Simulation summary

amorphous InGaZnO4, O atom (bonded to 1 In, 1 Ga and 2 Zn; 3.34 Å from the defect) at an O vacancy holding one H (charge +1; as H on metal; the missing O was bonded to 1 In, 1 Ga and 1 Zn; nearest metals Ga at 1.7 Å, Zn at 2.1 Å, In at 2.3 Å, Zn at 2.8 Å and Zn at 3.0 Å) by HSE06 on r²SCAN geometries (remark: such values missed their lab check; a learned potential made the glass; the sign means little, as η is near 1) -> quadrupole coupling C_Q of ¹⁷O 3.63 MHz